Calculated properties

* bare anatase-phase TiO2 (101) substrate, Cl atom (bonded to Cl) of intact adsorbed Cl2, θ = 0.86 nm⁻²: r2SCAN+rVV10 bond length d(Cl-Cl) 1.99 Å, z − z(top heavy atom of the adsorbate-free surface) 2.6 Å